crystal, symmetry, case, theory, remark, result
Co3Si, P63/mmc, "Ag substituting for Si, 1 in 6", HISS, -, spin polarisation of the electronic states near the Fermi level 12.70 %; total magnetic moment per cell 32.25 μ_B; maximum site-projected spin moment 1.934 μ_B
TaIr, "Pmma, No. 51", "Mn incorporated on the Ir sublattice (MnIr) (site 1 of 2), 1 in 12", PET-OMat-S (machine-learned potential), -, energy of substitution 1.3 eV
AgCuS(100), "Pnma, No. 62", 7.9 Å film, BLYP+D3, doubtful: it includes the strain energy of another functional's geometry, E_surf 1.5 J/m2
Ti5CN4, "I4/mmm, No. 139", "neutral Ti monovacancy (VTi) (next to 4 C and 2 N), 50-atom cell", HISS, -, electronic density of states near the Fermi level (within about 0.4 eV) 0.257 states/eV per atom
ZrSn3Se8, "P2/m, No. 10", "two-dimensional crystal, 1 layer", HSE06+D3, -, theoretical minimum direct band gap 1.411 eV
TiRhCu4, F-43m, -, DFT-PBEsol, -, electronic density of states near the Fermi level (within about 0.4 eV) 0.644 states/eV per atom
HfSn3S4Se4, Cm, "sheet, 1 layer", r2SCAN+rVV10+SOC, -, E_vac − E_VBM 6.4 eV
MgCd3S3Se, "Cm, No. 8", -, DFT-r2SCAN, -, hole effective mass (harmonic mean over directions) 0.423 m₀
1T-PtSe2, -, "Fe incorporated on the Pt sublattice (FePt), 1 in 9", rSCAN, doubtful: it includes the strain energy of another functional's geometry, energy of substitution 0.8 eV
LiRhSe2, "P-3m1, No. 164", -, DFT-r2SCAN, -, threshold energy for strong absorption (10 per micrometer) 1.149 eV; R(589 nm) 44.45 %; imaginary refractive index (589 nm) 2.128; refractive index at 193 nm 2.122
Cu2ZnGeTeSe3, Cm, -, DFT-PBEsol, -, electronic density of states near the Fermi level (within about 0.4 eV) 0.147 states/eV per atom; mixing energy relative to Cu2ZnGeTe4 and Cu2ZnGeSe4 in the I-42m structure 10.25 meV/atom
Mg3CdTe4, "P-4m2, No. 115", "I incorporated on the Te sublattice (ITe) (next to 2 Cd and 2 Mg), 1 in 16", DFT-HSE06, doubtful: it includes the strain energy of another functional's geometry, energy of substitution 1.6 eV
NbTi5Si6, "Immm, No. 71", "neutral Ti monovacancy (VTi) (site 2 of 3), 24-atom cell, from the pure elements", DFT-HSE06, doubtful: it includes the strain energy of another functional's geometry, formation enthalpy 2.1 eV
K2B2ZrO6, R-3m, "Cs substituting for K, 1 in 8", DFT-PBEsol, -, energy of substitution 0.4 eV
Au5AgSi, P4/mmm, "neutral Si vacancy, 28-atom cell", DFT-r2SCAN, -, electronic density of states near the Fermi level (within about 0.4 eV) 0.275 states/eV per atom
Bi2In3SbTe9, "Cm, No. 8", "two-dimensional crystal, 1 layer", r2SCAN+D3(BJ), -, cleavage energy Ecl 0.3 J/m2
HfPdBi, "P-62m, No. 189", -, DFT-PBEsol, -, formation energy per atom -0.2 eV/atom
orthorhombic perovskite KNbO3, -, "Ba incorporated on the K sublattice (BaK), 1 in 6", PET-OMat-S (machine-learned potential), -, energy of substitution -2.0 eV
LaNi6Si4, P-6m2, "neutral Ni vacancy (12-fold site), 33-atom cell, from the pure elements", DFT-PBEsol, -, formation enthalpy 1.7 eV
SrAg2GaS4, -, "(100)-cut slab, about 10 Å thick (on the ordered crystal's own axes)", DFT-r2SCAN, -, electronic density of states near the Fermi level (within about 0.2 eV) 0.424 states/eV per atom
Ge5Si11, Cm, "P substituting for Si (site 11 of 11), 1 in 22", TASK, -, theoretical widest band gap in the vicinity of the Fermi level 0.801 eV; theoretical energy of the lowest unoccupied state relative to the highest occupied state 0.000 eV
LaCrCl6, "Fm-3m, No. 225", -, DFT-HSE06, doubtful, electron effective mass m* 0.67 m₀
La2MnPt4Si3, "P-4m2, No. 115", -, DFT-r2SCAN, not the ground state, electronic density of states near the Fermi level (within about 0.4 eV) 0.545 states/eV per atom; spin polarisation of the electronic states near the Fermi level -8.15 %; maximum site-projected spin moment 4.008 μ_B
Sc4Ru3Fe, "I4/mmm, No. 139", -, MACE-MPA-0 (machine-learned potential), -, Voigt–Reuss–Hill shear modulus 51.63 GPa; aggregate Young's modulus Y (VRH) 136.8 GPa; C11 194.5 GPa; C12 117.9 GPa; C13 80.22 GPa; C33 229.5 GPa
NpIrSn(10-10), "P-62m, No. 189", 19.0 Å film, DFT-PBEsol, -, electronic density of states near the Fermi level (within about 0.2 eV) 2.415 states/eV per atom; spin polarisation of the electronic states near the Fermi level 81.38 %; maximum site-projected spin moment 3.439 μ_B
V4AuCuC2(11-20), "P-6m2, No. 187", 5.8 Å film, DFT-r2SCAN, -, work function Φ 4.1 eV
V7Ge(100), "I4/mmm, No. 139", 4.2 Å film, DFT-r2SCAN, -, mean nearest-neighbour (NN) spacing 2.304 Å; distance between the top and bottom atomic planes of the slab 2.527 Å; minimum distance between any two atoms 2.255 Å
Ag2ClBr(010), "Fmm2, No. 42", 17.7 Å film, WC, -, E_vac − E_VBM 6.0 eV
IrCu3(11-20), "R-3m, No. 166", 7.8 Å film, DFT-r2SCAN, doubtful, electronic density of states near the Fermi level (within about 0.2 eV) 0.576 states/eV per atom
Mg3Sc4Al(110), "P4/mmm, No. 123", 12.3 Å film, PET-MAD-S 1.6 (machine-learned potential), -, E_surf 1.2 J/m2
VRu3, -, "(111) film, about 9 Å thick, with Ir for the outermost Ru", DFT (LDA), -, work function Φ 5.3 eV
Zr5Ge2Sb, "Fmmm, No. 69", -, r2SCAN+SOC, -, electronic density of states near the Fermi level (within about 0.4 eV) 0.831 states/eV per atom